Calculated properties

compound; symmetry; case; theory; distance between Sb and its closest neighboring atom in the bulk [Å]; Löwdin atomic charge on Sb (bulk) [e]
niobium; Im-3m; antimony replacing niobium at the pure edge (1/2)⟨111⟩ dislocation, Burgers vector 1/2⟨111⟩, line along ⟨112⟩, glide plane (110), one defect per 8.0 Å of line; PBEsol; 2.90; -0.02